| crystal | space group | system | functional | remark | result |
|---|---|---|---|---|---|
| amorphous InGaZnO_x (In/Ga/Zn molar ratio 3/1/1) | - | O atom (bonded to 2 In, 1 Ga and 1 Zn; 2.95 Å from the defect) at interstitial H (charge -1; as H on metal; nearest metals Zn at 1.6 Å, In at 2.0 Å, In at 2.7 Å, Ga at 3.1 Å and In at 3.4 Å) | r2SCAN | such values missed their lab check; a learned potential made the glass; usually not the lowest form at this charge | ¹⁷O quadrupolar coupling constant C_Q 1.69 MHz; quadrupolar asymmetry 0.84 |
| SiO2/Si0.5Ge0.5(001) strained to Si | - | Si dangling bond (backed by two Si and one Ge, a model of the Pb1 centre) near the interface, 1.0 Å into the Si0.5Ge0.5 from interface 1, total charge 0, reaction: Si• + HF → Si-F + H | HSE06 | one path at one site in one model; the released atom ends up bonded, not free; not checked against measurements | energy change of the reaction (products minus reactants) 0.29 eV |
| monoclinic zirconia | - | F–Hf complex (F_O–Hf_Zr), charge 0, spin 1/2, on the O site with 3 Zr at a mean 2.09 Å, about C1 symmetry, nucleus: O with 4 Zr at 2.16 to 2.26 Å, 4.0 Å from the atom with the most spin | r²SCAN on HSE06 geometries | - | electric quadrupole interaction constant eQV_zz/h of O-17 -0.53 MHz; net unpaired spin inside the atomic Voronoi polyhedron 0.026 electrons |
| gas-phase dissociative ionization e⁻ + In(OH)(Me-amd)2 → In(OH)(Me-amd) + Me-amd⁺ (rearranged) + 2 e⁻ | - | Me-amd: N,N'-dimethylacetamidinato | B2GP-PLYP-D3(BJ)//ωB97X-D3(BJ) | not checked against measurements | thermochemical threshold at 0 K 11.53 eV |
| Si(111), with one Br on each top Si atom | - | etch step (*Si)3SiBr + H2O(g) → (*Si)3Si(OH) + HBr(g) (H2O replacing Br), 1.15 nm² cell | r²SCAN+rVV10 | so low a frequency is only rough | lower bound on the imaginary frequency of the transition state 139 cm^-1 |
| β-Si3N4(0001) with Si–H and NH densities of 6.0 and 6.0 nm⁻² | - | one impact of a neutral 25 eV Ar atom, incident along the normal, aimed at a point 0.1 Å from the highest Si atom, on a line that passes 0.90 Å from H 1.0 Å above the top and 0.10 Å from Si 0.1 Å below the top, slab at 0 K, depths below the host's highest atom, negative above it | r²SCAN molecular dynamics | one trajectory, not a mean | projectile kinetic energy Ek at time 55.2 fs 2.08 eV; projectile kinetic energy Ek at time 72.6 fs 2.81 eV; projectile kinetic energy Ek at time 89.8 fs 2.86 eV |
| layer of SiO2 on top of Si3N4 | - | N atom (bonded to 2 Si at 1.68 to 1.72 Å and 1 Al at 1.86 Å; bonded to the added Al; 2.9 Å into the amorphous Si3N4 from the interface) at a Si dangling bond (backed by three N) with Al in place of the Si (charge -1; spin moment 1 μB; 2.1 Å into the amorphous Si3N4 from the interface) in a stack | HSE06 | one small model of the interface | net charge on N from ground-state IAO population analysis -1.15 e |
| aqueous cleavage of the Si-P bond of SiH2(OH)-PH2 (a cluster model of phosphorus-doped silicon) by F⁻ with NH4⁺ | - | 3 further explicit waters, etchant at 1 mol/L, its parts already together, an alternative to the lowest path found, associative path | ωB97M-V/SMD//B3LYP-D4 | this method missed its lab check | ΔG‡ at 25 °C (maximum rise in G from the reactants or any prior minimum) 47.7 kJ mol⁻¹ |
| Ti on the Ni site at the coincidence interface between NiAl(110) and Ta-terminated TaN(0001) in the WC structure | - | substituting on the most compressed Ni site, one solute atom per 1.51 nm², matched at 13:20 surface cells, rotated by 16.1°, TaN strained by 1.5% and -0.6% | r2SCAN | not checked against measurements; an idealized interface, with no sites tried inside the TaN | segregation energy from substitutional solution in the NiAl bulk (negative when the solute is bound) 0.20 eV |
| outward migration of atomic fluorine at the silicon-terminated (011) surface of IrSi | - | axes b < a < c, 1.3 F atoms/nm², from its most stable site up to 2.15 Å deep to that on the surface | RPBE + harmonic transition-state theory on rescaled rev-vdW-DF2 geometries and vibrations | not checked against measurements; a host atom moved far off its site; the saddle leads to a state with a displaced host atom | common logarithm of the first-order rate constant (s⁻¹) at 200 °C -3.7; common logarithm of the first-order rate constant (s⁻¹) at 300 °C -0.8; common logarithm of the first-order rate constant (s⁻¹) at 400 °C 1.2 |
| polar orthorhombic (Pca21) Hf0.5Zr0.5O2 with Ba on 3.12% of the cation sites and compensating vacancies on 1.56% of the O sites | - | (111) film at 0% biaxial strain, one quasi-random Zr16Hf15BaO63 cell, uniform polarization reversal through the tetragonal structure | HSE06 on r²SCAN+rVV10 geometries | - | calculated E_gap (at the transition state) 5.34 eV |
| amorphous In-Ga oxide (In:Ga = 1:5) | - | Ga atom (bonded to 4 O; 3.36 Å from the defect) at an O vacancy (charge 0; the missing O was bonded to 3 Ga; nearest metals Ga at 1.4 Å, Ga at 1.8 Å, Ga at 2.2 Å, Ga at 3.4 Å and Ga at 3.4 Å) | HSE06 on r²SCAN geometries | such values missed their lab check; a learned potential made the glass | C_Q (e²qQ/h) of ⁷¹Ga 25.3 MHz |
| tetragonal (P42/nmc) Hf0.25Zr0.75O2 with Ca on 6.25% of the cation sites and compensating vacancies on 3.12% of the O sites | - | stress-free, one quasi-random Zr23Hf7Ca2O62 cell | r²SCAN+rVV10 | the tetragonal cell is distorted, and is tetragonal only on average | mean qB(Ca) 1.60 e; mean qB(Zr) 2.69 e; mean qB(Hf) 2.72 e; mean qB(O) -1.36 e |
| N dangling bond (backed by two Si) with added H near the interface of Si3N4 on the polar faces of GaN | - | 2.5 Å into the amorphous Si3N4 from interface 2, the N face, (000-1), of GaN against Si3N4 | HISS | one site in one model; a lower structure may be missing; not checked against measurements | final-minus-initial energy of the passivation reaction, exchanging atoms with molecular H2, at EF = Ev + Eg/2 of GaN -1.83 eV |
| loss of one H atom from adsorbed SiH3 to the Pt(111) surface, leaving SiH2* and H* | - | - | r²SCAN+rVV10//rev-vdW-DF2 | not checked against measurements | reaction energy with each species adsorbed separately -1.25 eV |
| amorphous InGaZnO_x (In/Ga/Zn molar ratio 1/1/2) | - | O atom (bonded to 3 In and 1 Zn; 3.26 Å from the defect) at interstitial H (charge +1; as a hydroxyl; nearest metals In at 2.7 Å, In at 2.8 Å, Zn at 2.9 Å, Zn at 2.9 Å and Ga at 3.1 Å) | HSE06 on r²SCAN geometries | such values missed their lab check; a learned potential made the glass | ¹⁷O quadrupolar coupling constant C_Q 3.01 MHz |
| monoclinic hafnium oxide | - | Mg–Ta complex (Mg_Hf–Ta_Hf), charge 0, spin 1/2, about C1 symmetry, nucleus: O with 3 Hf at 2.03 to 2.15 Å, 2.81 Å from the atom with the most spin | PBEsol on HSE06 geometries | this charge is never the stable one | a_iso(¹⁷O) -4.34 MHz; anisotropic part b of the ¹⁷O hyperfine interaction (A∥ = a_iso + 2b) -10.3 MHz; electric quadrupole interaction constant eQV_zz/h of O-17 -1.19 MHz; net unpaired spin inside the atomic Voronoi polyhedron 0.065 electrons |
| amorphous In-Zn oxide (In:Zn = 2:1) | - | In atom (bonded to 5 O; 3.41 Å from the defect) at an O vacancy with one H 2.7 Å away (charge -1; as H on metal; the missing O was bonded to 3 In and 1 Zn; the metals nearest to the vacant site are In at 1.5 Å, In at 2.1 Å, Zn at 2.2 Å, In at 2.4 Å and In at 3.7 Å) | r2SCAN | such values missed their lab check, which had only other elements; a learned potential made the glass; it may ionize in a larger cell; metals trap two of the electrons, and in HSE06 such forms are almost never as stable as charge +1 | ¹¹⁵In NQCC (C_Q) -122 MHz; quadrupolar asymmetry 0.62 |
| OH-terminated amorphous SiO2 (4.1 OH nm⁻²) | - | reaction O-H* + O-Mg(OH)* → (O)2Mg* + H2O (condensation; following O-H* + MgCp2 → O-Mg(C5H5)* + CpH and then O-Mg(C5H5)* + H2O → O-Mg(OH)* + CpH; the grafted Mg is bonded to one O and two OH of the surface), 1.45 nm² cell | rev-vdW-DF2//r²SCAN+rVV10 | not checked against measurements; one patch of a glass that a learned potential made; the starting surface has a lower form | energy of reaction including desorption of the gaseous product 0.90 eV; ΔEr to the adsorbed state, before desorption -0.10 eV; desorption energy of the gas-phase product 1.00 eV |
| InGaZnO4 (amorphous, low density, 5.53 g/cm³) | - | In atom (bonded to 5 O; 3.65 Å from the defect) at two interstitial H from a split H2 (charge 0; as one H on metal and a hydroxyl; the metals nearest to either H are Zn at 1.6 Å, Ga at 2.4 Å, Zn at 2.5 Å, Ga at 2.6 Å and Zn at 2.7 Å) | LAK on r²SCAN geometries | such values missed their lab check, which had only other elements; a learned potential made the glass | ¹¹⁵In NQCC (C_Q) 119 MHz |
| divanadium nitride | P-31m | Ga-on-N substitution (Ga_N), the lowest of the inequivalent sites, rich limits set by the pure elements or spontaneous vacancies, ignoring other compounds | optB86b-vdW on r²SCAN geometries | not checked against measurements | Ga impurity formation energy in the V-rich limit, referenced to bulk Ga 3.56 eV; Ga impurity formation energy in the N-rich limit, referenced to bulk Ga 6.84 eV |
| NO adsorbed on Ir(111) precovered with 7.8 CO per nm² | - | 1.03 nm² cell | rev-vdW-DF2 | - | total net Bader charge summed over the adsorbate atoms -0.53 e; adsorption-induced work function change 0.07 eV; harmonic ν_max of the adsorbate 1438 cm^-1 |
| amorphous InGaZnO_x (In/Ga/Zn molar ratio 3/2/1) | - | O atom (neighbours Zn at 1.94 Å (which has 4 O), Zn at 1.95 Å (4 O), In at 2.15 Å (4 O), In at 2.46 Å (6 O); 2.62 Å from the defect) at an O vacancy holding one H (charge -1; as H on metal; the missing O was bonded to 1 In, 1 Ga and 1 Zn; nearest metals Zn at 1.9 Å, Ga at 1.9 Å, In at 2.2 Å, Ga at 3.2 Å and In at 3.7 Å) | r2SCAN | such values missed their lab check; a learned potential made the glass; metals trap two of the electrons, and in HSE06 such forms are almost never as stable as charge +1 | ¹⁷O quadrupolar coupling constant C_Q 3.12 MHz; quadrupolar asymmetry 0.22 |
| sapphire (alumina) | - | Hf–Hf complex (Hf_Al–Hf_Al), charge 0, spin 1, about Ci symmetry, nucleus: O with 3 Al at 1.83 to 1.98 Å and 1 Hf at 2.08 Å, 2.08 Å from the atom with the most spin, mean of 2 alike | PBEsol on HSE06 geometries | the ground state is unsure; the sign means little, as η is near 1 | electric quadrupole interaction constant eQV_zz/h of O-17 -1.92 MHz |
| vacancy-compensated Gd-doped Pca2₁ HfO2, Gd on 6.25% of cation sites and vacancies on 1.56% of O sites | - | (111) film at -1% biaxial strain, one quasi-random Hf30Gd2O63 cell, uniform polarization reversal with the polar and spacer layers swapping roles | r²SCAN+rVV10 | not checked against measurements | switching barrier Eb 67.2 meV per formula unit; ΔE(reversed − initial), same dopant site occupancy 19.0 meV per formula unit; spontaneous polarization Ps (half the switched charge along c) 51.6 μC/cm2; out-of-plane spontaneous polarization 30.4 μC/cm2 |
| Mo(acac)3* -> Mo(acac)2* + acac* on Mo(110), C2H5 precoverage 3.4 per nm² | - | 1.75 nm² cell, acac: acetylacetonate | rev-vdW-DF2 | this method missed its lab check on clean surfaces' barriers | activation energy from the adsorbed reactant 0.24 eV; ETS relative to the gas-phase reactant -3.62 eV |
| amorphous In-Ga-Zn oxide (In:Ga:Zn = 1:3:2) | - | O atom (bonded to 1 In and 2 Ga; 3.94 Å from the defect) at interstitial H (charge +1; as a hydroxyl; nearest metals Ga at 2.5 Å, Ga at 2.5 Å, Ga at 3.3 Å, Zn at 3.4 Å and Ga at 3.5 Å) | HSE06 on r²SCAN geometries | such values missed their lab check; a learned potential made the glass | ¹⁷O quadrupolar coupling constant C_Q 4.59 MHz |
| ZrSiO4 | I41/amd | vacancy of O next to interstitial H, charge -2, spin 1/2, about C1 symmetry, nucleus: Zr with 1 H at 2.02 Å and 7 O at 2.11 to 2.33 Å, 3.15 Å from the atom with the most spin | DD-PBE0 on HSE06 geometries | hardly checked against measurements for such a metal; much of the isotropic part may be the PAW potential's error; the isotropic part is numerically unsure by about 3 MHz; the orbital term is left out, and may be large; the isotropic part lacks core polarization | ⁹¹Zr Fermi contact term A_iso -8.49 MHz |
| MgZnO2:Ga (space group Pmc2₁) with Ga substituting 6.25% of Mg, [Ga_Mg] = 1.3×10²¹ cm⁻³ | - | ordered alloy, periodic array of neutral dopants, at the undoped r2SCAN lattice, no spin-orbit coupling | TASK on r²SCAN geometries | not checked against measurements | Fermi level position above the CBM (pristine host, same electron density, compensating jellium) 1.032 eV |
| the aqueous conversion of [Ce(HO2)(O2)(H2O)5]⁺ (roughly capped square antiprismatic, singlet, ligand bound by 3 O and 1 OH, protonated at coordinated O) to [Ce(HO2)(O2)(H2O)3]⁺ (capped trigonal prismatic, singlet, ligand bound by 3 O and 1 OH, protonated at coordinated O) | - | balanced by liquid water; ligand, in any protonation state: peroxide | PBE0-D3(BJ)/SMD//B3LYP-D4 with no outer waters | not checked against measurements | standard free energy change ΔG° at 25 °C -5.9 kJ mol⁻¹ |
| MoP | P-6m2 | Fe on P's site, rich limits set by the pure elements or spontaneous vacancies, ignoring other compounds | r2SCAN | not checked against measurements | Fe impurity formation energy in the Mo-rich limit, referenced to bulk Fe 1.74 eV; Fe impurity formation energy in the P-rich limit, referenced to bulk Fe 3.16 eV |
| gaseous Cr(CO)3(NCMe) | - | name: (acetonitrile)tricarbonylchromium | ωB97M-V//ωB97X-D3(BJ) | not checked against measurements; a ground state's spin is unsure | adiabatic ionisation potential (AIP) for forming the rearranged cation 5.52 eV |